First-principles data

compound & space group & functional & formation energy [eV per atom] \\
\hline
SrMgGa4 & P6/mmm & r2SCAN+SOC & -0.36 \\
Ba4Hg & I4/m & HSE06 & -0.23 \\